DFT results

[SCAN+rVV10] Pd2In3 (P-3m1), (11-20) surface, 9.1 Å film (remark: doubtful: it includes the strain energy of another functional's geometry): surface energy γ = 1.1 J/m^2
[DFT-PBEsol] chalcopyrite BeGeN2, (110)-oriented surface, 7.4 Å thick layer: surface energy γ = 2.3 J/m^2
[DFT-r2SCAN] AlTa2C MAX phase (P63/mmc), Pt(Al), 1 of 8 replaced: density of states within about 0.4 eV of the Fermi energy = 0.345 states/eV per atom
[DFT-PBEsol] Hf15Te11Br (Cm): density of states within about 0.4 eV of the Fermi energy = 0.526 states/eV per atom
[DFT-HSE06] CuYS2 (P212121), (001)-oriented surface, 6.2 Å thick layer: calculated band gap = 2.6 eV
[DFT-PBEsol] Ni2PdFe2Mn, (110) surface slab, about 7 Å thick, orientation given in the ordered crystal's axes, with cobalt in place of the outermost manganese: density of states within about 0.2 eV of the Fermi energy = 1.083 states/eV per atom, spin polarization around the Fermi energy = -53.22 %, maximum spin magnetic moment on a single atom = 3.021 Bohr magnetons
[r2SCAN+SOC] GaZn2Ir4Mg (P4/mmm), neutral V(Zn) (site 2 of 2), periodic cell with 32 atoms: density of states within about 0.4 eV of the Fermi energy = 0.676 states/eV per atom
[HSE06+D3(BJ)] WTaS3Se (P1), Cl(Se) (next to 2 Ta and 1 W), 1 of 4 replaced: density of states within about 0.4 eV of the Fermi energy = 0.259 states/eV per atom